MoO2(acac)2 adsorbed on Mo(110), acac: acetylacetonate by RPBE//rev-vdW-DF2 (remark: the same calculation in rev-vdW-DF2 missed its lab check on binding energies; some starts fell apart, so it may be short-lived) => harmonic Gibbs free energy of adsorption at 10 Pa and 200 °C -1.09 eV, harmonic Gibbs free energy of adsorption at 10 Pa and 300 °C -0.74 eV, harmonic Gibbs free energy of adsorption at 10 Pa and 400 °C -0.38 eV